{"formula": "NbReS2Se2", "sg": "R3m", "case": "at 3 GPa", "xc": "PBE+D3(BJ)", "(V − V0)/V0 [%]": -4.500}
{"formula": "ZrTa3Si4", "sg": "Pmm2", "xc": "DFT (PBEsol)", "density of states within about 0.2 eV of the Fermi energy [states/eV per atom]": 0.436}